First-principles data

Within HSE06, neutral Rb(Cs) in HgRbCsTe (space group F-43m, No. 216) (32 atoms per supercell, pure elements as reference) is found to have an E_f of 0.03 eV. Within r²SCAN, neutral V(Sn) (site 1 of 2) in HgSn2Pb3Te6 (space group Pm, No. 6) (24 atoms per supercell, pure elements as reference) (remark: doubtful: it includes the strain energy of another functional's geometry) is found to have an E_f of 0.79 eV. Within PBEsol, neutral H(i) in AlGa2N3 (space group P-4m2, No. 115) (48 atoms per supercell, pure elements as reference) is found to have an E_f of 2.83 eV. Within PBEsol, a neutral Zn interstitial in HgZn5Te6 (space group P-4m2) (24-atom cell, from the pure elements) is found to have an E_f of 1.29 eV. A neutral Ag-on-Al antisite (6-fold site) in Ca3Ag4Al7 (space group P-1) (28-atom cell, from the pure elements) was studied in SevenNet-l3i5 (machine-learned potential), where its E_f equals 0.13 eV. Within PET-OMAD-S (machine-learned potential), a neutral In vacancy in V3InC2 (space group P63/mmc) (48-atom cell, from the pure elements) is found to have an E_f of 1.50 eV. Neutral Hg(Zn) (site 4 of 4) in Zn2HgSeTe2 (space group P3m1, No. 156) (36 atoms per supercell, pure elements as reference) was studied in optPBE-vdW (remark: doubtful: it includes the strain energy of another functional's geometry), where its E_f equals 1.12 eV. Within HSE06, a neutral Si-on-Fe antisite in CaFe2SiP (space group I4mm) (25-atom cell, from the pure elements) (remark: doubtful: it includes the strain energy of another functional's geometry) is found to have an E_f of 0.21 eV. Within optB88-vdW, neutral V(Hg) in HgPd5P (space group P4/mmm, No. 123) (28 atoms per supercell, pure elements as reference) (remark: doubtful: it includes the strain energy of another functional's geometry) is found to have an E_f of 1.79 eV. Within PBEsol, neutral Hg(Te) in HgNaKTe2 (space group I-4m2, No. 119) (25 atoms per supercell, pure elements as reference) is found to have an E_f of 1.08 eV. Neutral B(i) in Pd4MgBa2Sb3 (space group P-4m2, No. 115) (30 atoms per supercell, pure elements as reference) was studied in MACE-MPA-0 (machine-learned potential), where its E_f equals 2.30 eV. Neutral C(i) in Al2NbHf3C2 (space group P3m1, No. 156) (32 atoms per supercell, pure elements as reference) was studied in PBEsol, where its E_f equals 1.06 eV. Within r²SCAN, neutral Sc(i) in Ga2NiSc6 (space group P-62m, No. 189) (27 atoms per supercell, pure elements as reference) (remark: doubtful: a missing or small moment may come from starting with too little spin, or none) is found to have an E_f of 1.81 eV. Within HSE06, neutral V(Pt) in Cu3Pt2 (space group C2/m, No. 12) (30-atom cell, Pt-rich growth conditions) (remark: doubtful: it includes the strain energy of another functional's geometry) is found to have an E_f of 1.20 eV. Neutral V(Sn) in SnGa6Ag (space group P4/mmm, No. 123) (32 atoms per supercell, pure elements as reference) was studied in AM05 (remark: doubtful: it includes the strain energy of another functional's geometry), where its E_f equals 0.69 eV. Within PBEsol, neutral Ni(Ru) in NiRu3Sc2 (space group R-3m, No. 166) (24 atoms per supercell, pure elements as reference) is found to have an E_f of -0.21 eV. A neutral W-on-Rh antisite (site 2 of 2) in WMoRh2 (space group Pmm2) (32-atom cell, from the pure elements) was studied in PBEsol, where its E_f equals 1.66 eV. Within HSE06, a neutral W-on-Cr antisite in WCrB (space group Immm) (30-atom cell, from the pure elements) (remark: doubtful: it includes the strain energy of another functional's geometry) is found to have an E_f of -0.01 eV. Neutral V(Ge) (4-fold site) in Rh4La2Ge3Si (space group P-4m2, No. 115) (40 atoms per supercell, pure elements as reference) was studied in PBEsol, where its E_f equals 1.61 eV. Neutral V(In) in InCu3Ag (space group P-1, No. 2) (30 atoms per supercell, pure elements as reference) was studied in r²SCAN, where its E_f equals 1.42 eV. Neutral V(Mo) (next to 8 Mo) in Mo3Nb (space group P4/mmm, No. 123) (32-atom cell, Nb-rich growth conditions) was studied in HSE06 (remark: doubtful: it includes the strain energy of another functional's geometry), where its E_f equals 4.95 eV. A neutral Se vacancy (site 1 of 2) in Sc4GeSe3 (space group I4/mmm) (32-atom cell, from the pure elements) was studied in r²SCAN, where its E_f equals 4.24 eV. Within LDA, neutral Cd(i) in Zn2CdSe3 (space group I-4m2, No. 119) (30 atoms per supercell, pure elements as reference) (remark: doubtful: it includes the strain energy of another functional's geometry) is found to have an E_f of 2.07 eV. A neutral V-on-Ti antisite in Ta3TiVC5 (space group R3m) (40-atom cell, from the pure elements) was studied in r²SCAN, where its E_f equals 1.30 eV.